{"compound": "Hf2TiMo9", "space_group": "Immm, No. 71", "method": "GGA-PBEsol", "DOS near E_F (about ±0.4 eV) [states/eV per atom]": 0.677, "modulus of rigidity (Hill average) [GPa]": 89.30, "E_Hill [GPa]": 236.7, "max. Γ phonon freq. (computed cell) [cm^-1]": 271.5, "enthalpy of mixing ΔH_mix from the Immm end members TiMo3 and HfMo3 [meV per atom]": 5.092, "Poisson's ratio ν_H in the Hill approximation": 0.325}
{"compound": "V3Co7", "space_group": "C2/m, No. 12", "method": "r²SCAN", "ΔH_f [eV/atom]": 0.00}
{"compound": "YPd4Al3", "space_group": "R-3m, No. 166", "system": "neutral palladium vacancy defect (Vac_Pd) (14-fold site), 32-atom cell, from the pure elements", "method": "SevenNet-0 (machine-learned potential)", "formation energy E_f [eV]": 1.92}
{"compound": "Ti3Sn", "space_group": "Pm-3m, No. 221", "system": "copper substituting for titanium (Cu_Ti), 1 in 24", "method": "HSEsol", "DOS near E_F (about ±0.4 eV) [states/eV per atom]": 0.894}
{"compound": "Cu3Sn", "space_group": "P63/mmc, No. 194", "system": "titanium substituting for tin (Ti_Sn), 1 in 6", "method": "r²SCAN", "lattice constant a [Å]": 5.458, "c lattice constant [Å]": 4.284, "avg. dopant–NN distance (12 neighbors) [Å]": 2.666, "change in cell volume per atom [%]": -1.577}
{"compound": "tetragonal yttrium niobate", "system": "tellurium substituting for niobium (Te_Nb), 1 in 10", "method": "PBEsol0", "theoretical largest energy gap near the Fermi level [eV]": 2.429, "theoretical highest occupied to lowest unoccupied eigenvalue gap [eV]": 2.332, "net spin magnetisation per cell [Bohr magnetons]": 1, "highest spin moment of any atom [Bohr magnetons]": 0.167, "experiment": "undoped YNbO4 (C2/c): optical gap = 4.3 eV (luminescence excitation spectrum)"}
{"compound": "Hf3Zr3B3N2", "space_group": "Cm, No. 8", "method": "PET-OMat-S (machine-learned potential)", "modulus of rigidity (Hill average) [GPa]": 106.7, "E_Hill [GPa]": 263.3, "max. Γ phonon freq. (computed cell) [cm^-1]": 630.5, "enthalpy of mixing ΔH_mix from the C2/m end members Zr6B3N2 and Hf6B3N2 [meV per atom]": 1.896, "Poisson's ratio ν_H in the Hill approximation": 0.234, "polycrystalline longitudinal elastic wave velocity v_l [km/s]": 5.833}
{"compound": "V4N3", "space_group": "I4/mmm, No. 139", "system": "(100) slab, 10.1 Å film", "method": "r²SCAN", "average nearest-neighbour interatomic distance [Å]": 1.953, "slab thickness between the outermost nuclei [Å]": 8.445, "minimum nearest-neighbour distance [Å]": 1.880}
{"compound": "Sc6PAs5", "space_group": "C2/m", "system": "(010) surface, 11.4 Å film", "method": "LDA", "remark": "doubtful: it includes the strain energy of another functional's geometry", "surface energy σ [J/m²]": 1.60}
{"compound": "MoSi2-type Au2Al", "space_group": "I4/mmm", "system": "(100) surface, 6.7 Å film", "method": "vdW-DF-cx", "remark": "doubtful: it includes the strain energy of another functional's geometry", "surface energy σ [J/m²]": 1.70}
{"compound": "CaHgAs", "space_group": "C2/m, No. 12", "method": "HSE", "theoretical bandgap [eV]": 0.59}
{"compound": "La2RhSi3", "space_group": "P6/mmm, No. 191", "system": "germanium substituting for silicon (Ge_Si), 1 in 12", "method": "LDA", "remark": "doubtful: it includes the strain energy of another functional's geometry", "substitutional energy [eV]": 0.08}
{"compound": "Cu2SiSe3", "space_group": "Cmc21", "system": "(100) surface, 5.7 Å film", "method": "HSE", "theoretical bandgap [eV]": 2.17}
{"compound": "AgCuF6", "space_group": "R-3, No. 148", "system": "(10-10) slab, 4.5 Å film", "method": "optPBE-vdW", "highest spin moment of any atom [Bohr magnetons]": 0.000}
{"compound": "TiMoCN", "space_group": "P3", "method": "r²SCAN", "DOS near E_F (about ±0.4 eV) [states/eV per atom]": 0.374}
{"compound": "Sc4Ni2ZnGa", "space_group": "R-3m, No. 166", "system": "(10-10) slab, 3.9 Å film", "method": "GGA-PBEsol", "work function φ [eV]": 3.36}